Computed values

monoclinic ordered HfSe$_{1.5}$Te$_{0.5}$ [Cm]; r2SCAN-L (remark: doubtful: it includes the strain energy of another functional's geometry); enthalpy of formation -1.35 eV/atom
B19 VPt; optB88-vdW; enthalpy of formation -0.56 eV/atom
tetragonal MgZr$_{2}$Pd$_{3}$ [P4/mmm]; PET-OMat-S (machine-learned potential); enthalpy of formation -0.66 eV/atom
inverse Heusler Mn2RuSn [F-43m]; r2SCAN; volume per atom 15.7 Å³ per atom